Simulation summary

[r²SCAN] CdZn4Se4S (space group Imm2), at 300 K: upper cut-off frequency enclosing 50% of the integrated spectral thermal conductivity κ(ω) = 36 cm⁻¹, upper cut-off frequency enclosing 90% of the integrated spectral thermal conductivity κ(ω) = 89 cm⁻¹
[r²SCAN] Ca₉Sn₃N₂ (space group P3̄m1, no. 164), at 600 K: upper cut-off frequency enclosing 50% of the integrated spectral thermal conductivity κ(ω) = 49 cm⁻¹, upper cut-off frequency enclosing 90% of the integrated spectral thermal conductivity κ(ω) = 134 cm⁻¹
[r²SCAN+U] MnOF (space group C2/m, no. 12), at 300 K: upper cut-off frequency enclosing 50% of the integrated spectral thermal conductivity κ(ω) = 109 cm⁻¹, upper cut-off frequency enclosing 90% of the integrated spectral thermal conductivity κ(ω) = 286 cm⁻¹
[r²SCAN+rVV10] Ba₄Bi₂O (space group I4mm, no. 107), at 300 K: upper cut-off frequency enclosing 50% of the integrated spectral thermal conductivity κ(ω) = 34 cm⁻¹, upper cut-off frequency enclosing 90% of the integrated spectral thermal conductivity κ(ω) = 94 cm⁻¹